1. t-phase Hf0.5Zr0.5O2 (P42/nmc) doped with 6.25% Sc (cation-site basis) and 3.12% F (anion-site basis), zero stress, one Hf15Zr15Sc2O62F2 special quasirandom structure (SQS): HSE06 on r²SCAN+rVV10 geometries (remark: not checked against measurements) HOMO offset relative to the polar orthorhombic Pca2_1 phase, with levels aligned at the anions -0.14 eV, conduction-band-minimum shift from the polar Pca21 phase's value, anion-aligned 0.11 eV
2. monoclinic Hf0.5Zr0.5O2 (P21/c) alloyed with Ce at 12.5% of the metal sites, zero stress, one Hf14Zr14Ce4O64 special quasirandom structure (SQS): HSE06 on r²SCAN+rVV10 geometries (remark: not checked against measurements) HOMO offset relative to the polar orthorhombic Pca2_1 phase, with levels aligned at the anions -0.01 eV, conduction-band-minimum shift from the polar Pca21 phase's value, anion-aligned 0.07 eV
3. Cr-doped, O-deficient tetragonal ZrO2 (P42/nmc) with Cr on 12.5% of cation sites and compensating vacancies on 3.12% of O sites, zero stress, one Zr28Cr4O62 special quasirandom structure (SQS): HSE06 on r²SCAN+rVV10 geometries (remark: not checked against measurements; the tetragonal cell is distorted, and is tetragonal only on average) HOMO offset relative to the polar orthorhombic Pca2_1 phase, with levels aligned at the anions 0.19 eV, conduction-band-minimum shift from the polar Pca21 phase's value, anion-aligned -0.32 eV
4. Y/Sc co-doped HfO2 (6.25/6.25 cat.%, antipolar o-phase, Pbca) with 3.12% of its O sites vacant for charge balance, zero stress, one Hf28Y2Sc2O62 special quasirandom structure (SQS): HSE06 on r²SCAN+rVV10 geometries (remark: not checked against measurements) HOMO offset relative to the polar orthorhombic Pca2_1 phase, with levels aligned at the anions -0.12 eV, conduction-band-minimum shift from the polar Pca21 phase's value, anion-aligned 0.28 eV
5. antipolar orthorhombic (Pbca) ZrO2 with Lu on 12.5% of the cation sites and compensating vacancies on 3.12% of the O sites, stress-free, one quasi-random Zr28Lu4O62 cell: HSE06 on r²SCAN+rVV10 geometries (remark: not checked against measurements) HOMO offset relative to the polar orthorhombic Pca2_1 phase, with levels aligned at the anions -0.10 eV, conduction-band-minimum shift from the polar Pca21 phase's value, anion-aligned 0.05 eV
6. (Ta, N)-codoped Pbcn HfO2 with 12.5% of the cations replaced by Ta and 6.25% of the anions by N, zero stress, one Hf28Ta4O60N4 special quasirandom structure (SQS): HSE06 on r²SCAN+rVV10 geometries (remark: not checked against measurements) HOMO offset relative to the polar orthorhombic Pca2_1 phase, with levels aligned at the anions -0.23 eV, conduction-band-minimum shift from the polar Pca21 phase's value, anion-aligned 0.27 eV
7. antipolar o-HfO2 (Pbca) with 12.5% of cation sites occupied by Ga and 12.5% by Ta, zero stress, one Hf24Ga4Ta4O64 special quasirandom structure (SQS): HSE06 on r²SCAN+rVV10 geometries (remark: not checked against measurements) HOMO offset relative to the polar orthorhombic Pca2_1 phase, with levels aligned at the anions -0.09 eV, conduction-band-minimum shift from the polar Pca21 phase's value, anion-aligned -0.16 eV
8. non-polar orthorhombic HfO2 (space group Pbcn) doped with 6.25 cat.% Yb and charge-balanced by oxygen vacancies on 1.56% of oxygen sites, zero stress, one Hf30Yb2O63 special quasirandom structure (SQS): HSE06 on r²SCAN+rVV10 geometries (remark: not checked against measurements; 4f levels left out) HOMO offset relative to the polar orthorhombic Pca2_1 phase, with levels aligned at the anions -0.30 eV, conduction-band-minimum shift from the polar Pca21 phase's value, anion-aligned -0.04 eV
9. Mg-doped, O-deficient tetragonal Hf0.5Zr0.5O2 (P42/nmc) with Mg on 3.12% of cation sites and compensating vacancies on 1.56% of O sites, zero stress, one Zr16Hf15MgO63 special quasirandom structure (SQS): HSE06 on r²SCAN+rVV10 geometries (remark: not checked against measurements) HOMO offset relative to the polar orthorhombic Pca2_1 phase, with levels aligned at the anions -0.10 eV, conduction-band-minimum shift from the polar Pca21 phase's value, anion-aligned 0.41 eV
10. antipolar o-ZrO2 (Pbca) with 6.25% of cation sites occupied by Lu and 6.25% by Ta, zero stress, one Zr28Lu2Ta2O64 special quasirandom structure (SQS): HSE06 on r²SCAN+rVV10 geometries (remark: not checked against measurements) HOMO offset relative to the polar orthorhombic Pca2_1 phase, with levels aligned at the anions -0.12 eV, conduction-band-minimum shift from the polar Pca21 phase's value, anion-aligned -0.14 eV
11. antipolar orthorhombic (Pbca) ZrO2 with Pb on 6.25% of the cation sites and compensating vacancies on 3.12% of the O sites, stress-free, one quasi-random Zr30Pb2O62 cell: HSE06 on r²SCAN+rVV10 geometries (remark: not checked against measurements) HOMO offset relative to the polar orthorhombic Pca2_1 phase, with levels aligned at the anions -0.03 eV, conduction-band-minimum shift from the polar Pca21 phase's value, anion-aligned 0.06 eV
12. P21/c HfO2 co-doped with 6.25% La and 6.25% Sc on the cation sublattice, charge-compensated by vacancies on 3.12% of O sites, zero stress, one Hf28La2Sc2O62 special quasirandom structure (SQS): HSE06 on r²SCAN+rVV10 geometries (remark: not checked against measurements) HOMO offset relative to the polar orthorhombic Pca2_1 phase, with levels aligned at the anions -0.06 eV, conduction-band-minimum shift from the polar Pca21 phase's value, anion-aligned 0.54 eV
13. monoclinic ZrO2 (P21/c) alloyed with Ce at 6.25% of the metal sites, zero stress, one Zr30Ce2O64 special quasirandom structure (SQS): HSE06 on r²SCAN+rVV10 geometries (remark: not checked against measurements) HOMO offset relative to the polar orthorhombic Pca2_1 phase, with levels aligned at the anions -0.02 eV, conduction-band-minimum shift from the polar Pca21 phase's value, anion-aligned 0.08 eV
14. non-polar orthorhombic Hf0.5Zr0.5O2 (space group Pbcn) doped with 6.25 cat.% Sb and charge-balanced by oxygen vacancies on 1.56% of oxygen sites, zero stress, one Hf15Zr15Sb2O63 special quasirandom structure (SQS): HSE06 on r²SCAN+rVV10 geometries (remark: not checked against measurements) HOMO offset relative to the polar orthorhombic Pca2_1 phase, with levels aligned at the anions 0.17 eV, conduction-band-minimum shift from the polar Pca21 phase's value, anion-aligned 0.00 eV
15. non-polar orthorhombic (Pbcn) HfO2 with Y on 6.25% of the cation sites and compensating vacancies on 1.56% of the O sites, with the dopants filling adjacent cation planes in turn, normal to the polar phase's b axis, stress-free, Hf30Y2O63 cell: HSE06 on r²SCAN+rVV10 geometries (remark: not checked against measurements) HOMO offset relative to the polar orthorhombic Pca2_1 phase, with levels aligned at the anions -0.29 eV, conduction-band-minimum shift from the polar Pca21 phase's value, anion-aligned -0.12 eV
16. P21/c ZrO2 co-doped with 12.5% Al and 6.25% Si on the cation sublattice, charge-compensated by vacancies on 3.12% of O sites, zero stress, one Zr26Al4Si2O62 special quasirandom structure (SQS): HSE06 on r²SCAN+rVV10 geometries (remark: not checked against measurements; the polar phase is strongly distorted) HOMO offset relative to the polar orthorhombic Pca2_1 phase, with levels aligned at the anions 0.07 eV, conduction-band-minimum shift from the polar Pca21 phase's value, anion-aligned 0.31 eV
17. Ce-substituted Hf0.5Zr0.5O2 with the tetragonal P42/nmc structure and an Ce cation fraction of 3.12%, zero stress, one Zr16Hf15CeO64 special quasirandom structure (SQS): HSE06 on r²SCAN+rVV10 geometries (remark: not checked against measurements) HOMO offset relative to the polar orthorhombic Pca2_1 phase, with levels aligned at the anions -0.20 eV, conduction-band-minimum shift from the polar Pca21 phase's value, anion-aligned 0.10 eV
18. antipolar orthorhombic (Pbca) Hf0.5Zr0.5O2 doped with 18.8 cat.% Dy, charge-compensated by oxygen vacancies on 4.69% of the O sites, zero stress, one Hf13Zr13Dy6O61 special quasirandom structure (SQS): HSE06 on r²SCAN+rVV10 geometries (remark: not checked against measurements; the polar phase is strongly distorted; a more distorted form of the stress-free polar phase is lower; the antipolar phase is strongly distorted; a more distorted form of the stress-free antipolar phase is lower; 4f levels left out) HOMO offset relative to the polar orthorhombic Pca2_1 phase, with levels aligned at the anions 0.10 eV, conduction-band-minimum shift from the polar Pca21 phase's value, anion-aligned 0.16 eV
19. Cd-substituted m-phase ZrO2 (P21/c) with a Cd cation fraction of 6.25% and a compensating O-vacancy fraction of 3.12%, zero stress, one Zr30Cd2O62 special quasirandom structure (SQS): HSE06 on r²SCAN+rVV10 geometries (remark: not checked against measurements) HOMO offset relative to the polar orthorhombic Pca2_1 phase, with levels aligned at the anions 0.00 eV, conduction-band-minimum shift from the polar Pca21 phase's value, anion-aligned 0.13 eV
20. Pb-doped, O-deficient tetragonal HfO2 (P42/nmc) with Pb on 3.12% of cation sites and compensating vacancies on 1.56% of O sites, zero stress, one Hf31PbO63 special quasirandom structure (SQS): HSE06 on r²SCAN+rVV10 geometries (remark: not checked against measurements; the tetragonal cell is distorted, and is tetragonal only on average) HOMO offset relative to the polar orthorhombic Pca2_1 phase, with levels aligned at the anions 0.02 eV, conduction-band-minimum shift from the polar Pca21 phase's value, anion-aligned 0.77 eV
21. P42/nmc-phase ZrO2 with 3.12% Y and 3.12% Ga cation substitution, compensated by vacancies on 1.56% of the O sites, zero stress, one Zr30YGaO63 special quasirandom structure (SQS): HSE06 on r²SCAN+rVV10 geometries (remark: not checked against measurements) HOMO offset relative to the polar orthorhombic Pca2_1 phase, with levels aligned at the anions -0.17 eV, conduction-band-minimum shift from the polar Pca21 phase's value, anion-aligned 0.39 eV
22. non-polar orthorhombic (Pbcn) HfO2 with Zr on 50% of the cation sites, with the dopants filling adjacent cation planes in turn, normal to the polar phase's c axis, stress-free, Hf16Zr16O64 cell: HSE06 on r²SCAN+rVV10 geometries (remark: not checked against measurements) HOMO offset relative to the polar orthorhombic Pca2_1 phase, with levels aligned at the anions -0.42 eV, conduction-band-minimum shift from the polar Pca21 phase's value, anion-aligned 0.22 eV
23. Pbca-phase ZrO2:V (V on 12.5% of cation sites) with compensating cation vacancies on 3.12% of cation sites, zero stress, one Zr27V4O64 special quasirandom structure (SQS): HSE06 on r²SCAN+rVV10 geometries (remark: not checked against measurements) HOMO offset relative to the polar orthorhombic Pca2_1 phase, with levels aligned at the anions 0.02 eV, conduction-band-minimum shift from the polar Pca21 phase's value, anion-aligned -0.41 eV
24. Y/Si co-doped HfO2 (6.25/3.12 cat.%, antipolar o-phase, Pbca) with 1.56% of its O sites vacant for charge balance, zero stress, one Hf29Y2SiO63 special quasirandom structure (SQS): HSE06 on r²SCAN+rVV10 geometries (remark: not checked against measurements) HOMO offset relative to the polar orthorhombic Pca2_1 phase, with levels aligned at the anions -0.11 eV, conduction-band-minimum shift from the polar Pca21 phase's value, anion-aligned 0.16 eV